First-principles data

r2SCAN gives the calcium lanthanum oxide CaLaO₂ in P3̄m1 a density of 5.66 g/cm³, an energy above competing phases of 35 meV/atom, a cohesive energy of 6.03 eV/atom and a states at Fermi level of 0.26 per eV per atom.
r2SCAN gives CaZnHf2N4 in P2/m a density of 8.55 g/cm³, an energy above competing phases of 17 meV/atom and a cohesive energy of 5.91 eV/atom.
r2SCAN gives intermetallic MoRh₆Pd in P6̄m2 a density of 12.13 g/cm³, an energy above competing phases of 84 meV/atom, a cohesive energy of 5.36 eV/atom and a states at Fermi level of 1.42 per eV per atom.
r2SCAN gives the molybdenum rhenium hydride Mo₂Re₂H₃ in P3̄m1 a density of 14.33 g/cm³, an energy above competing phases of 22 meV/atom, a cohesive energy of 4.75 eV/atom and a states at Fermi level of 0.35 per eV per atom.
r2SCAN gives the tantalum carbide Ta₃C in P2₁/m a density of 15.35 g/cm³, an energy above competing phases of 82 meV/atom, a cohesive energy of 8.32 eV/atom and a states at Fermi level of 0.49 per eV per atom.
r2SCAN gives Na₂Hg₂O₂(O₂) in P1̄ a density of 7.10 g/cm³, an energy above competing phases of 71 meV/atom and a cohesive energy of 2.59 eV/atom.
r2SCAN gives intermetallic Co₂IrSn in P3m1 a density of 11.70 g/cm³, an energy above competing phases of 48 meV/atom, a cohesive energy of 5.04 eV/atom and a states at Fermi level of 0.64 per eV per atom.
r2SCAN gives Ca3TiO5 in R-3m a density of 3.15 g/cm³, an energy above competing phases of 42 meV/atom and a cohesive energy of 6.10 eV/atom.
r2SCAN+rVV10 gives the iridium platinum phosphide Ir₃Pt₂P₂ in R3̄m a density of 16.53 g/cm³, an energy above competing phases of 43 meV/atom, a cohesive energy of 6.39 eV/atom and a states at Fermi level of 0.34 per eV per atom.
r2SCAN gives the copper molybdenum oxide CuMoO₃ in P1 a density of 5.09 g/cm³, an energy above competing phases of 46 meV/atom, a cohesive energy of 5.23 eV/atom and a states at Fermi level of 0.12 per eV per atom.
r2SCAN+rVV10 gives Li₂₄Zr₆O₁₉(O₂)₅ in Cm a density of 3.54 g/cm³, an energy above competing phases of 36 meV/atom and a cohesive energy of 5.09 eV/atom.
r2SCAN gives AgSbO3 in Pn-3 a density of 6.63 g/cm³, an energy above competing phases of 47 meV/atom and a cohesive energy of 3.89 eV/atom.
r2SCAN gives the indium titanium nitride InTi₄N₅ in C2/m a density of 5.54 g/cm³, an energy above competing phases of 39 meV/atom, a cohesive energy of 6.07 eV/atom and a states at Fermi level of 0.31 per eV per atom.
r2SCAN+U gives the manganese iron scandium oxide MnFeSc₂O₆ in P321 a density of 4.45 g/cm³.
optB86b-vdW predicts that ordered In₀.₅Al₀.₅Te₀.₅Se₀.₅ in R3m has a density of 4.80 g/cm³ and an energy above competing phases of 126 meV/atom.
r2SCAN gives the calcium zinc oxide CaZn₂O₃ in Cc a density of 4.61 g/cm³, an energy above competing phases of 57 meV/atom and a cohesive energy of 4.37 eV/atom.
optB86b-vdW gives YMgZnAlSe₅ in P3m1 a density of 4.51 g/cm³.
r2SCAN+rVV10 predicts that Ba₆Ca₃SiSb₂N₂ in P3̄m1 has a density of 4.84 g/cm³, an energy above competing phases of 111 meV/atom, a cohesive energy of 3.73 eV/atom and a states at Fermi level of 0.33 per eV per atom.
r2SCAN+rVV10 gives intermetallic HgSnBi₂ in R3̄m a density of 10.31 g/cm³, an energy above competing phases of 100 meV/atom, a cohesive energy of 2.23 eV/atom and a states at Fermi level of 0.55 per eV per atom.
r2SCAN predicts that Zr3Fe2CoSn3 in P-62m has a density of 8.24 g/cm³, an energy above competing phases of 132 meV/atom, a cohesive energy of 4.87 eV/atom and a states at Fermi level of 0.41 per eV per atom.
r2SCAN gives intermetallic SrAgAl in Pmma a density of 4.86 g/cm³, an energy above competing phases of 13 meV/atom, a cohesive energy of 3.04 eV/atom and a states at Fermi level of 0.52 per eV per atom.
r2SCAN gives BaSn2AsN in P21/c a density of 5.86 g/cm³, an energy above competing phases of 268 meV/atom and a cohesive energy of 3.54 eV/atom.
r2SCAN predicts that Zr2TiB2 in P4/mbm has a density of 5.86 g/cm³, a cohesive energy of 6.29 eV/atom and a states at Fermi level of 0.415 per eV per atom.
r2SCAN+U predicts that the copper cadmium oxide CuCdO₂ in C2/c has a density of 7.67 g/cm³ and an energy above competing phases of 120 meV/atom.